surface reaction HF(ads) → F(ads) + H(ads) on Ni/Si-terminated NiSi(111)
functional: harmonic transition-state theory on r²SCAN+rVV10//rev-vdW-DF2
remark: the same calculation in rev-vdW-DF2 missed its lab check on barriers
log10 kf(200 °C) in s⁻¹: 10.8
log10 kf(300 °C) in s⁻¹: 10.9
log10 kf(400 °C) in s⁻¹: 10.9
log10 of the reverse rate constant in s⁻¹ at 300 °C, per site at unit coverages: -9.2
reactive sticking coefficient at 300 °C (log10): -0.9

single interstitial Mg atom in a-Zr2Al2O7, midgap Fermi level
functional: DD-PBE0 on r²SCAN geometries
remark: not checked against measurements; a learned potential made the glass
most stable charge state: 2 e